Formula, Space group, Functional, Remark, Result
CGe6Si, P3m1, LDA, without LO-TO splitting, highest zone-center phonon frequency 656 cm-1
Cd2ScZn, F-43m, GGA-PBEsol, -, formation energy -0.24 eV/atom